Computed values

Formula, Symmetry, System, Theory, Result
TaNb2MoS8, Pmm2, [100] axis strained uniaxially by +1%, rev-vdW-DF2, "density of states within about 0.4 eV of the Fermi level 0.596 states/eV per atom; energy relative to the unstrained cell 0.930 meV/atom; uniaxial stress, positive in tension 1.635 GPa"
Ag2ZnCl4, Aem2, -, DFT (r2SCAN), computed band gap 2.12 eV